With r2SCAN meta-GGA, we obtain for a (111)-cut slab of Mn3Sb (about 9 Å thick) a DOS within ~0.2 eV of E_F of 0.773 states/eV per atom, a spin polarisation of the electronic states near the Fermi level of -22.17 % and a highest spin moment of any atom of 3.403 μB. With rVV10, we obtain for a 2D sheet of Hf2VTe6 in C2/m (1 layer) a DOS within ~0.2 eV of E_F of 0.527 states/eV per atom, a spin polarisation of the electronic states near the Fermi level of 69.60 % and a highest spin moment of any atom of 1.666 μB. Calculations on the (10-10) surface of In2PSb in P-3m1 (3.4 Å film) with r2SCAN meta-GGA (remark: doubtful) yield a DOS within ~0.2 eV of E_F of 0.320 states/eV per atom. Calculations on a (110)-oriented L21 TiNi2Ga surface (4.1 Å film) with DFT (PBEsol) yield a DOS within ~0.2 eV of E_F of 1.153 states/eV per atom. With r²SCAN+SOC, we obtain for Hf2TaS4Se2 in C2/m a DOS within ~0.2 eV of E_F of 0.332 states/eV per atom. Calculations on a (110)-oriented Y3Co2Ni surface in P4/mmm (4.7 Å film) with r2SCAN meta-GGA (remark: doubtful) yield a DOS within ~0.2 eV of E_F of 0.632 states/eV per atom. Calculations on a (110)-oriented CsCl-type ScZn surface (9.3 Å film) with HSE06 hybrid DFT yield a DOS within ~0.2 eV of E_F of 0.987 states/eV per atom. Calculations on a 2D sheet of ZrNb2Te6 in C2/m (2 layers) with rVV10 yield a DOS within ~0.2 eV of E_F of 0.630 states/eV per atom. With HSE06 hybrid DFT, we obtain for Nb2W2Mo3 in C2/m a DOS within ~0.2 eV of E_F of 0.398 states/eV per atom. With MVS, we obtain for the (110) surface of ScPdCuSn in F-43m (9.1 Å film) a DOS within ~0.2 eV of E_F of 0.440 states/eV per atom. Calculations on a (001)-oriented lutetium dodecaboride surface in Fm-3m (7.4 Å film) with r²SCAN+rVV10 yield a DOS within ~0.2 eV of E_F of 0.244 states/eV per atom. With DFT (PBEsol), we obtain for a (010)-oriented CrIrNi surface in P2_1/m (8.3 Å film) a DOS within ~0.2 eV of E_F of 1.006 states/eV per atom.